{"formula": "ordered In0.5Ga0.5P", "sg": "R3m", "xc": "DFT (PBEsol)", "volume [Å³/atom]": 22.7}
{"formula": "CaPdBi", "sg": "F-43m", "xc": "DFT (PBEsol)", "volume [Å³/atom]": 25.0}
{"formula": "InAl4As4Bi", "sg": "R3m", "xc": "DFT-LDA", "volume [Å³/atom]": 25.3}
{"formula": "In2B3P2Sb3", "sg": "Imm2", "xc": "r2SCAN meta-GGA", "volume [Å³/atom]": 22.0}
{"formula": "cubic titanium trialuminide", "xc": "SevenNet-0 (machine-learned potential)", "volume [Å³/atom]": 15.8}
{"formula": "SnSi3", "sg": "Cmcm", "case": "-3% biaxial strain in the (001) plane", "xc": "SG4", "volume [Å³/atom]": 22.2}
{"formula": "N3YZr2", "sg": "I4/mmm", "case": "(001) plane strained biaxially by +1%", "xc": "DFT (PBEsol)", "volume [Å³/atom]": 12.7}
{"formula": "MgSn4Se5", "sg": "R-3m", "case": "-0.5% biaxial strain in the (0001) plane", "xc": "PET-OMat-S (machine-learned potential)", "volume [Å³/atom]": 26.4}
{"formula": "Au3Pt", "sg": "C2/m", "xc": "EAM (force field)", "volume [Å³/atom]": 16.5}
{"formula": "ordered Mg0.75Cd0.25O", "sg": "Pmmm", "case": "uniaxial strain ∥ [100]: +1.5%", "xc": "r²SCAN+D3(BJ)", "volume [Å³/atom]": 10.3}
{"formula": "H6Li2MgZn", "sg": "R3", "xc": "HSE06 hybrid DFT", "volume [Å³/atom]": 8.9}
{"formula": "P2PbZn", "sg": "I-42d", "xc": "r²SCAN+rVV10", "volume [Å³/atom]": 23.6}